DFT-r2SCAN gives a Zn atom (bonded to 4 O; 3.40 Å from the defect) at interstitial H (charge -1; as a hydroxyl; nearest metals Zn at 2.5 Å, Zn at 2.5 Å, Zn at 3.3 Å, Zn at 3.4 Å and Zn at 3.6 Å) in Ga-Zn-O in the amorphous phase (Ga:Zn at. ratio 1:5) (remark: not checked against measurements; a learned potential made the glass; it may ionize in a larger cell; metals trap two of the electrons, and in HSE06 such forms are almost never as stable as charge +1; without the cell's charged background, about 0.2 eV higher per unit of positive charge; with the core hole its sign may differ) an initial-state Zn 1s binding-energy shift (relative to its element's mean in the defect-free film) of 0.02 eV and an initial-state Zn 1s binding-energy shift (relative to the same atom without the defect) of 0.04 eV.
DFT-r2SCAN predicts that a Zn atom (bonded to 5 O; 3.66 Å from the defect) at an O vacancy (charge 0; the missing O was bonded to 1 In and 3 Zn; nearest metals In at 2.1 Å, Zn at 2.2 Å, Zn at 2.5 Å, Zn at 2.7 Å and Zn at 3.1 Å) in In-Zn-O in the amorphous phase (In:Zn at. ratio 1:5) (remark: not checked against measurements; a learned potential made the glass; it may ionize in a larger cell; with the core hole its sign may differ) has an initial-state Zn 1s binding-energy shift (relative to its element's mean in the defect-free film) of -0.27 eV and an initial-state Zn 1s binding-energy shift (relative to the same atom without the defect) of 0.10 eV.
DFT-r2SCAN predicts that a Zn atom (bonded to 4 O; 3.39 Å from the defect) at an O vacancy with one H 2.5 Å away (charge -1; as H on metal; the missing O was bonded to 1 In and 3 Zn; the metals nearest to the vacant site are In at 1.6 Å, Zn at 1.8 Å, Zn at 1.8 Å, Zn at 2.1 Å and In at 3.4 Å) in amorphous In-Zn oxide (In:Zn = 1:2) (remark: not checked against measurements; a learned potential made the glass; it may ionize in a larger cell; metals trap two of the electrons, and in HSE06 such forms are almost never as stable as charge +1; without the cell's charged background, about 0.2 eV higher per unit of positive charge; with the core hole its sign may differ) has an initial-state Zn 1s binding-energy shift (relative to its element's mean in the defect-free film) of 0.08 eV and an initial-state Zn 1s binding-energy shift (relative to the same atom without the defect) of -0.07 eV.
DFT-r2SCAN gives a Zn atom (bonded to 3 O; 3.98 Å from the defect) at an O vacancy holding two H (charge 0; as two H on metals; the missing O was bonded to 1 Ga and 3 Zn; nearest metals Ga at 1.6 Å, Zn at 2.1 Å, Zn at 2.2 Å, Zn at 2.7 Å and Zn at 3.4 Å) in In-Ga-Zn oxide (amorphous, 1:3:6 metal atomic ratio) (remark: not checked against measurements; a learned potential made the glass; with the core hole its sign may differ) an initial-state Zn 1s binding-energy shift (relative to its element's mean in the defect-free film) of 0.32 eV and an initial-state Zn 1s binding-energy shift (relative to the same atom without the defect) of 0.02 eV.